Simulation summary

gas-phase ion-pair formation e⁻ + c-C4H2F4 → C4HF4⁺ (SMILES FC1(F)[C]=CC1(F)F) (rearranged) + H⁻ + e⁻, parent molecule: 3,3,4,4-tetrafluorocyclobutene / ωB97M-V//ωB97X-D3(BJ) (remark: not checked against measurements) / Eth (thermochemical, 0 K): 11.80 eV
gas-phase dissociative electron attachment e⁻ + MoCp2(NH2) → MoCp2 + NH2⁻ / ωB97M-V//ωB97X-D3(BJ) (remark: not checked against measurements) / Eth (thermochemical, 0 K): 1.66 eV
the gas-phase ion-pair formation e⁻ + GeH2(OMe)2 → GeH2(OMe)⁻ + OCH3⁺ (rearranged) + e⁻ / B2GP-PLYP-D3(BJ)//ωB97X-D3(BJ) (remark: not checked against measurements) / Eth (thermochemical, 0 K): 9.36 eV
dissociative (e,2e) reaction of gas-phase C2H5Cl leading to atomic H and rearranged CH2ClCH2⁺, parent molecule: chloroethane / r2SCAN-D4//ωB97X-D3(BJ) / Eth (thermochemical, 0 K): 11.77 eV
H⁻ formation from gas-phase AsH by electron attachment with loss of atomic As / ωB97M-V//ωB97X-D3(BJ) (remark: not checked against measurements) / Eth (thermochemical, 0 K): 2.01 eV
the gas-phase ion-pair formation e⁻ + ReO2F3 → ReO2F2⁺ + F⁻ + e⁻ / PBE0-D3(BJ)//ωB97X-D3(BJ) (remark: not checked against measurements) / Eth (thermochemical, 0 K): 10.14 eV
fragmentation of gaseous SiCl2(SH) into SiCl2 and SH⁻ upon electron capture / r2SCAN-D4//ωB97X-D3(BJ) (remark: not checked against measurements) / Eth (thermochemical, 0 K): 0.06 eV
gas-phase dissociative ionization e⁻ + SiH(NEt2) → SiH⁺ + NEt2 + 2 e⁻ / ωB97M-V//ωB97X-D3(BJ) (remark: not checked against measurements) / Eth (thermochemical, 0 K): 11.78 eV
reaction Ru(PF3)3(g) + e⁻ → Ru(PF3)2⁺(g) + PF3(g) + 2e⁻ / r2SCAN-D4//ωB97X-D3(BJ) (remark: not checked against measurements; a ground state's spin is unsure) / Eth (thermochemical, 0 K): 8.98 eV
gas-phase ion-pair formation e⁻ + CF3CF=CHF → CF3CCHF⁺ (rearranged) + F⁻ + e⁻, parent molecule: (Z)-1,2,3,3,3-pentafluoropropene / PBE0-D3(BJ)//ωB97X-D3(BJ) (remark: not checked against measurements) / Eth (thermochemical, 0 K): 9.55 eV
gas-phase ion-pair formation e⁻ + MoCl3(NMe2) → MoCl3⁻ + NMe2⁺ + e⁻ / B2GP-PLYP-D3(BJ)//ωB97X-D3(BJ) (remark: not checked against measurements; a ground state's spin is unsure; the ion is taken intact, though it has a lower isomer) / Eth (thermochemical, 0 K): 9.49 eV
gas-phase dissociative electron attachment e⁻ + CuCp(thf) → CuCp⁻ + THF, thf: tetrahydrofuran / r2SCAN-D4//ωB97X-D3(BJ) (remark: not checked against measurements; a structure keeps a stray imaginary mode) / Eth (thermochemical, 0 K): 0.25 eV